* ZrS2I2, I-site Cl (Cl_{I}) in a sheet, sublattice concentration 1/12: r2SCAN+D3(BJ) CBM depth below vacuum 4.58 eV
* Ba3NF3(010) in P21/m, slab thickness = 8.0 Å: DFT-HSE06 CBM depth below vacuum 1.01 eV
* SnSSe in P2/m, sheet, 2 layers: PBEsol+D3(BJ) CBM depth below vacuum 5.26 eV
* CoTeMoO6, sheet: HISS CBM depth below vacuum 4.51 eV
* artroeite (H2PbAlO2F3), (010)-oriented surface, slab thickness = 11.6 Å: BEEF-vdW CBM depth below vacuum 3.01 eV
* SrPb4Se5(010) in Immm, slab thickness = 6.1 Å: DFT-r2SCAN CBM depth below vacuum 2.83 eV
* tin arsenide in R3m, sheet, 1-layer slab: DFT (LDA) CBM depth below vacuum 4.11 eV
* InSbTe3 in Pnma, sheet, 3 ML: rVV10 CBM depth below vacuum 4.69 eV
* Ag2AuGaF6(010) in C2/m, slab thickness = 17.1 Å: r2SCAN+D3(BJ)-ATM CBM depth below vacuum 4.77 eV
* Rb2NbO3F, (100) film, about 10 Å thick: DFT-HSE06 CBM depth below vacuum 2.79 eV
* Ga2AlSb3(100) in Cmc21, slab thickness = 13.0 Å: r2SCAN+D3(BJ)-ATM CBM depth below vacuum 3.78 eV
* magnesium nitride(10-10) in P63/mmc, slab thickness = 12.0 Å: LAK CBM depth below vacuum 2.90 eV
* perovskite InCrO3(001), slab thickness = 7.7 Å: r2SCAN+rVV10 (remark: not the ground state) CBM depth below vacuum 4.38 eV
* ordered AgCl0.5Br0.5(110) in I-42d, slab thickness = 8.5 Å: DFT-PBEsol CBM depth below vacuum 4.73 eV
* tin monosulfide(010) in P212121, slab thickness = 8.9 Å: DFT-r2SCAN CBM depth below vacuum 3.61 eV [experiment: SnS (Pnma): electron affinity 3.65 eV (single crystal, 300 K, XPS and IPES)]
* Mg2Cd3Se3Te2 in R3m, (11-20) surface, 8.8 Å film: DFT (LDA) CBM depth below vacuum 4.32 eV
* SrHOBr in C2/m, (010) surface, 10.6 Å film: DFT-r2SCAN CBM depth below vacuum 1.33 eV
* RbCrSe2(11-20) in R3m, slab thickness = 7.6 Å: DFT-HSE06 CBM depth below vacuum 2.86 eV
* LiAgMoO4(100) in I-4, slab thickness = 7.6 Å: DFT-PBEsol CBM depth below vacuum 4.06 eV
* ordered PtS0.5Se1.5 in Cm, sheet, 2 ML: r2SCAN+D3(BJ) (remark: doubtful) CBM depth below vacuum 4.93 eV
* Ga2Al2NP3(11-20) in R3m, slab thickness = 5.5 Å: DFT-HSE06 CBM depth below vacuum 4.43 eV
* ordered Cd0.8Zn0.2O(11-20) in R3m, slab thickness = 7.0 Å: DFT-PBEsol CBM depth below vacuum 5.06 eV
* beryllium diphosphide(001) in C2/c, slab thickness = 7.5 Å: DFT-PBEsol CBM depth below vacuum 3.83 eV
* gadolinium oxytelluride(101) in I4/mmm, slab thickness = 11.2 Å: DFT-PBEsol CBM depth below vacuum 1.84 eV